Computed values

crystal; space group; system; theory; remark; result
CrSnS2; R-3m, no. 166; two-up, one-down spin sequence; r2SCAN; -; "density of states within about 0.4 eV of the Fermi level 0.325 states/eV per atom; spin polarisation near the Fermi level 18.78 %; largest spin moment on one atom 2.711 μB; energy relative to the parallel start 0.883 meV per Cr atom"
CaMgCu2As2; P-3m1; on the lattice of CaMgCu2P2; PBEsol; -; calculated band gap 0.00 eV
Sr3Sc4O9; R3, no. 146; -; r2SCAN; -; calculated band gap 4.35 eV
PdO2F; C2221, no. 20; with the lattice vectors of NiO2F; HSE03+SOC; -; density of states within about 0.2 eV of the Fermi level 0.297 states/eV per atom
ordered Rb1.5Cs0.5AgBi; Pm, no. 6; -; PBEsol; -; elastic Debye temperature 106.0 K
YScZr6Cu4; Pmm2; -; SG4; doubtful: it includes the strain energy of another functional's geometry; energy relative to the I4mm order -0.677 meV/atom
FeCd2SeTe2; C2/m, no. 12; -; PBEsol; doubtful: the cells may differ in a second way, such as a distortion that only some of them made, so their differences needn't come from the stated change; "mean distance to the nearest neighbour 2.612 Å; lattice constant a 7.145 Å; lattice constant b 12.16 Å; lattice constant c 7.133 Å; β of the conventional cell 113.7 °; mean distance from the Cd site to its 6 nearest neighbours 2.958 Å"
C2H4N2Se2; P21/c, no. 14; -; rVV10; -; formation energy 0.13 eV per atom
Mg3Zn3Se5Te; P3m1, no. 156; -; HSE06; -; calculated band gap 1.86 eV
Nb3TiSi2Sn2; P-6m2; -; M06-SX; doubtful: it includes the strain energy of another functional's geometry; energy relative to the P3m1 order 0.115 meV/atom
VMoP2; P3m1, no. 156; -; PET-MAD-S 1.6 (machine-learned potential); -; volume 13.8 Å³ per atom
ordered GeTe0.5S1.5; C2, no. 5; -; r2SCAN; -; "onset of strong absorption (10 per μm) 2.490 eV; reflectance at 589 nm 25.78 %; refractive index at 589 nm 3.063; extinction coefficient at 589 nm 0.016; refractive index at 193 nm 1.984; extinction coefficient at 193 nm 1.547"